DFT results

Within PBEsol ΔSCF on r2SCAN+rVV10 geometries, a Ga atom (in CH3Ga; bonded to C, and to 3 Ru of the surface) of reacted GaMe3 (split into CH3Ga (on Ru) and 2 × CH3 (on Ru)) on Ru(0001)-p(2×2)-O (θ = 1/4, hcp sites) (coverage 0.99 per nm²) (remark: not checked against measurements; other products may be lower) is found to have a core-level Ga 2p3/2 binding-energy shift (relative to Ga bonded to 3 C in gaseous GaMe3, after adding the adsorbate-free surface's work function) of -1.57 eV. the gas-phase ion-pair formation e⁻ + Ga(CH2SiMe3)Cl2 → GaCl2⁻ + CH2SiMe3⁺ (rearranged) + e⁻ was studied in PBE0-D3(BJ)//ωB97X-D3(BJ) (remark: not checked against measurements), where its thermochemical threshold energy at 0 K equals 6.61 eV. Zr_Zn in IGZO in R3m (ordered model, charge +2) was studied in DFT-PBEsol (remark: its small supercell probably lowers the symmetry), where its on-site force constant of Zr (softest direction) equals 27.6 eV/Å², its on-site force constant of Zr (intermediate direction) equals 27.8 eV/Å² and its on-site force constant of Zr (stiffest direction) equals 28.0 eV/Å². Bis(ethylcyclopentadienyl)ruthenium adsorbed on a full inhibitor layer of acetic acid (bound by AcOH → C2H3O2* + ½ H2; 5.6 per nm²) on bare TiN(100) (1.78 nm² cell) was studied in optB88-vdW//r2SCAN+rVV10 (remark: not checked against measurements), where its molecular adsorption energy (negative if bound) equals -0.76 eV. An O atom (bonded to 4 Ga; 3.89 Å from the defect) at an O vacancy (charge +2; the missing O was bonded to 2 In and 2 Ga; nearest metals Ga at 2.0 Å, In at 2.4 Å, In at 3.0 Å, Ga at 3.1 Å and In at 3.3 Å) in amorphous oxide of In and Ga in the atomic ratio 1:5 was studied in DFT-r2SCAN (remark: such values missed their lab check; a learned potential made the glass; includes a lasting rearrangement of the glass; the sign means little, as η is near 1), where its quadrupole coupling C_Q of ¹⁷O equals -2.10 MHz and its field-gradient asymmetry η equals 0.92. nickel-doped tetragonal ZrO2 (space group P42/nmc) with Ni on 3.12% of its cation sites and compensating vacancies on 1.56% of its O sites (stress-free, one quasi-random Zr31NiO63 cell) was studied in DFT-HSE06 (remark: not checked against measurements), where its shortest edge of the pseudocubic cell equals 5.073 Å, its middle edge of the pseudocubic cell equals 5.073 Å and its longest edge of the pseudocubic cell equals 5.187 Å. A nearest-neighbor Li_Ga–H_i pair in beta-gallia (charge -1, at a 4-fold site of Ga, Cs symmetry, local vibrational mode: the highest of 2, mainly a stretch of O-H) was studied in DFT-r2SCAN, where its harmonic wavenumber equals 3666 cm-1, its harmonic wavenumber (D in place of the defect's H) equals 2668 cm-1 and its harmonic wavenumber (¹⁸O in place of ¹⁶O at an O 0.97 Å from the defect's H) equals 3655 cm-1. Br-doped 2H-WS2 (P63/mmc) with 1% of S sites substituted (3.7×10²⁰ cm⁻³) (bulk layered crystal, periodic array of neutral dopants, at the undoped r2SCAN+rVV10 lattice, site symmetry 3m) was studied in r2SCAN+rVV10 (remark: not checked against measurements), where its mean nearest-neighbor distance of Br equals 2.624 Å, its displacement of Br from the lattice site equals 0.27 Å and its mean nearest-neighbor distance of the replaced atom in the undoped host equals 2.409 Å. Within PBE0-D3(BJ), the gas-phase reaction BH2(NEtMe) → BH3 + MeN=CHMe is found to have a magnitude of the transition state's imaginary frequency of 344 cm-1, a C-H distance in the transition state (breaking bond) of 2.172 Å, a B-N distance in the transition state (breaking bond) of 1.733 Å and a B-H distance in the transition state (forming bond) of 1.230 Å. Within r2SCAN+rVV10, one Ga atom on a free-standing trigonal-prismatic (1H) MoSe2 monolayer with two adjacent Se top-bottom pairs missing (where it lands) is found to have a Bader charge of Ga of 0.34 e, a Hirshfeld moment of Ga of 0.06 μB, a net spin moment of 1 μB, a shortest Ga-Mo distance of 2.39 Å and a shortest Ga-Se distance of 2.49 Å. Within ωB97M-V//ωB97X-D3(BJ), the gas-phase ligand exchange Ir(C2H4)2Cp + AlCl3 → Ir(C2H4)2Cl + AlCpCl2 (remark: not checked against measurements; a lower saddle may exist) is found to have a transition-state enthalpy at 298 K (relative to the separated reactants, singlet path, step 1 of 2) of 16.2 kJ/mol. An Al atom (bonded to 3 O) of gaseous triisopropoxoaluminium (Al(OiPr)3) (isolated molecule) was studied in r2SCAN ΔSCF on r2SCAN+rVV10 geometries (remark: its lab check passed, but lacked some of these elements; its calibration, in a metal, may not carry over), where its core-level Al 2p3/2 binding energy (from the vacuum level, calibrated to one measured line) equals 79.85 eV. An In atom (bonded to 4 As at 2.62 Å; 8.1 Å into the In0.5Ga0.5As from the interface) in a stack of pseudomorphic In0.5Al0.5As on In0.5Ga0.5As(001) was studied in HSE06 ΔSCF (remark: atoms' shifts narrowly missed their lab check; one small model of the interface; the alloy is an ordered stand-in), where its core-level In 3d binding-energy shift (relative to the mean line inside the In0.5Ga0.5As) equals 0.00 eV. Within LAK, substitutional Al_Hf in a TiN(111)/o-Hf0.5Zr0.5O2/TiN(111) stack (7.7 Å from the electrode's outer plane at interface 2, in the orthorhombic Hf0.5Zr0.5O2, at a site bonded to 7 O, 6.3×10¹³ per cm²) (remark: one site in one model) is found to have a number of Bader electrons that the electrode gains from the defect of -0.03 and a Bader charge of the Al atom of 2.60 e. Within DFT-r2SCAN, an O atom (neighbours Ga at 1.82 Å (which has 4 O), Zn at 1.94 Å (4 O), Zn at 1.98 Å (4 O); 2.89 Å from the defect) at an O vacancy (charge +2; the missing O was bonded to 3 Ga; nearest metals Ga at 2.3 Å, Ga at 2.6 Å, Ga at 2.8 Å, Ga at 2.8 Å and Zn at 2.9 Å) in amorphous mixed oxide of indium, gallium and zinc in the atomic proportions 1:3:2 (remark: not checked against measurements; a learned potential made the glass; without the cell's charged background, about 0.2 eV higher per unit of positive charge; with the core hole its sign may differ) is found to have an initial-state O 1s binding-energy shift (relative to its element's mean in the defect-free film) of 0.08 eV and an initial-state O 1s binding-energy shift (relative to the same atom without the defect) of 0.28 eV. perovskite (SrTiO3)_8 containing 7 substitutional Ca at Sr positions (one quasi-random cell, stress-free, space group Pm, pseudocubic axes a ≤ b ≤ c) was studied in PBEsol on r2SCAN+rVV10 geometries (remark: not checked against measurements), where its mean Born effective charge of Ti along a equals 7.03 e, its mean Born effective charge of Ti along b equals 6.92 e, its mean Born effective charge of Ti along c equals 6.98 e, its mean Born effective charge of O along a equals -3.16 e, its mean Born effective charge of O along b equals -3.13 e and its mean Born effective charge of O along c equals -3.15 e. Within DFT-r2SCAN, wurtzite AlN with 16.7% B and 16.7% Y on the cation sublattice (stress-free, one quasi-random Al32B8Y8N48 cell, single domain) (remark: not checked against measurements) is found to have a piezoelectric constant e33 of 1.75 C/m², a piezoelectric constant e31 of -0.47 C/m², a piezoelectric constant e15 of -0.36 C/m² and a piezoelectric constant e31,f of a clamped film of -1.15 C/m². Within PBE0-D3(BJ)//ωB97X-D3(BJ), gaseous BH2F (name: fluoroborane) is found to have a vertical ionization energy of 12.43 eV and an adiabatic ionization energy of 11.68 eV. Within RPBE at r2SCAN's lattice, a nearest-neighbor N_C–N_C pair in 4H-carborundum in P63mc (4H polytype, charge 0, Cs symmetry, local vibrational mode: the highest of 2, in a phonon gap) (remark: its lab check passed, but had no case like this) is found to have a harmonic wavenumber of 692 cm-1. The reaction [C4H9S]* + InMe3 → Me* + [C4H9S]InMe2 (InMe3 = trimethylindium) at a full inhibitor layer of butanethiol (bound by BuSH → C4H9S* + ½ H2; 5.9 per nm²) on Mo(110) (clean surface) (1.54 nm² cell, gas at 10 Pa) was studied in transition-state theory on rev-vdW-DF2//r2SCAN+rVV10 (remark: not checked against measurements; from a constrained structure, not a true saddle; the top may be a constrained point on the way into the layer; with estimated vibrations), where its Arrhenius activation energy of the reaction from the adsorbed state (250 °C) equals 3.14 eV, its log10 of the rate constant of the reaction from the adsorbed state in s⁻¹ (250 °C) equals -18.2 and its log10 of the reaction probability per collision (250 °C) equals -32.0. Within r2SCAN on HSE06 geometries, V_N in 2H-aluminium nitride (charge +2, spin 1/2, about C3v symmetry, nucleus: Al with 3 N at 1.82 Å, 3.66 Å from the atom with the most spin) (remark: the isotropic part lacks core polarization) is found to have an isotropic ²⁷Al hyperfine coupling a of -6.59 MHz and an axial ²⁷Al hyperfine coupling b (A∥ = a + 2b) of 2.38 MHz. An In atom (bonded to 5 O; to 6 O without the defect; 2.29 Å from the defect) at an O vacancy (charge 0; the missing O was bonded to 4 In; nearest metals In at 1.9 Å, In at 2.1 Å, In at 2.3 Å, In at 2.3 Å and In at 3.4 Å) in amorphous In-Ga-Zn oxide (In:Ga:Zn = 10:1:1) was studied in DFT-r2SCAN (remark: such values missed their lab check, which had only other elements; a learned potential made the glass), where its quadrupole coupling C_Q of ¹¹⁵In equals 157 MHz and its field-gradient asymmetry η equals 0.37. dissociative electron capture by Au(PF3) to form Au + PF3⁻ in the gas phase was studied in CCSD(T)//ωB97X-D3(BJ) (remark: not checked against measurements), where its thermochemical threshold energy at 0 K equals 1.20 eV. The Ti_Al-B_i pair in aluminium in Fm-3m (108-site supercell) was studied in RPBE on rescaled r2SCAN geometries (remark: not checked against measurements; takes r2SCAN's k-mesh correction, which is too large for this functional; the interaction reaches far, so further shells and periodic images may matter; only an order of magnitude, with no vibrational entropy), where its log10 of the equilibrium pairing constant (the pairs' concentration over the product of the lone atoms', all per host atom, in dilute solution at 100 °C) equals 3.9 and its log10 of the equilibrium pairing constant (the pairs' concentration over the product of the lone atoms', all per host atom, in dilute solution at 400 °C) equals 2.6.